## o-HfO2 in Pca2_1, orthorhombic, O_i-O_i pair, charge +1, spin 1/2, about C1 symmetry, nucleus: O with 1 O at 1.43 Å and 3 Hf at 2.08 to 2.73 Å, part of the defect, 3.19 Å from the atom with the most spin
PBEsol on HSE06 geometries results
remark: this charge is never the stable one; the electron may be partly the host's own
isotropic ¹⁷O hyperfine constant A_iso: -4.14 MHz
A_dip(¹⁷O) (A∥ = A_iso + 2A_dip): -13.2 MHz
C_Q(¹⁷O): -15.9 MHz
atomic spin population (Voronoi partitioning): 0.076 electrons

## α-quartz SiO2 in P3_221, trigonal, Zr_Si-S_O pair, charge +1, spin 1/2, about C1 symmetry, nucleus: O with 1 Si at 1.61 Å and 1 Zr at 1.90 Å, 2.91 Å from the atom with the most spin
r2SCAN on HSE06 geometries results
remark: in a test radical the isotropic part was over 25% off the all-electron value
isotropic ¹⁷O hyperfine constant A_iso: -4.53 MHz
A_dip(¹⁷O) (A∥ = A_iso + 2A_dip): -3.23 MHz

## θ-Al2O3, Si_Al-Ga_Al pair, charge 0, spin 1/2, on the Al site with 4 O at a mean 1.77 Å and the Al site with 4 O at a mean 1.77 Å, about C1 symmetry, nucleus: O with 1 Si at 1.72 Å and 3 Al at 1.99 to 2.13 Å, 1.72 Å from the atom with the most spin
PBEsol on HSE06 geometries results
remark: this charge is never the stable one
isotropic ¹⁷O hyperfine constant A_iso: -84.3 MHz
A_dip(¹⁷O) (A∥ = A_iso + 2A_dip): -6.29 MHz
C_Q(¹⁷O): -3.28 MHz
atomic spin population (Voronoi partitioning): 0.056 electrons

## monoclinic ZrO2, Sc_Zr-N_O pair, charge -1, spin 1/2, on the O site with 4 Zr at a mean 2.21 Å, about C1 symmetry, nucleus: O with 2 Zr at 2.05 to 2.13 Å and 1 Sc at 2.07 Å, 2.64 Å from the atom with the most spin
DD-PBE0 on HSE06 geometries results
remark: this charge is never the stable one
isotropic ¹⁷O hyperfine constant A_iso: -13.6 MHz
A_dip(¹⁷O) (A∥ = A_iso + 2A_dip): -7.35 MHz
C_Q(¹⁷O): 0.90 MHz
atomic spin population (Voronoi partitioning): 0.042 electrons

## ordered Hf0.5Zr0.5O2 in Pc, monoclinic, W_Hf-Ga_Hf pair, polar orthorhombic phase, Hf and Zr in alternate (001) planes, charge 0, spin 1/2, about C1 symmetry, nucleus: O with 1 Ga at 2.07 Å, 2 Zr at 2.17 to 2.32 Å and 1 W at 2.21 Å, 2.21 Å from the atom with the most spin
HSE06 results
isotropic ¹⁷O hyperfine constant A_iso: -1.50 MHz
A_dip(¹⁷O) (A∥ = A_iso + 2A_dip): -4.05 MHz
C_Q(¹⁷O): -1.91 MHz
EFG asymmetry parameter η: 0.57
atomic spin population (Voronoi partitioning): 0.029 electrons
l = 1 component of the spin population in the atom's PAW sphere: 0.011 electrons